Q: What does r²SCAN give for Re on Ti's site in tetragonal PbTiO3 [P4mm]?
A: The distance from the Re atom to its nearest neighbour, O (charge +3) is 1.74 Å, the displacement of the Re atom from the lattice site (charge +3) is 0.23 Å, the distance from the Re atom to its nearest neighbour, O (charge +2) is 1.72 Å, the displacement of the Re atom from the lattice site (charge +2) is 0.21 Å, the distance from the Re atom to its nearest neighbour, O (charge +1) is 1.81 Å and the displacement of the Re atom from the lattice site (charge +1) is 0.25 Å.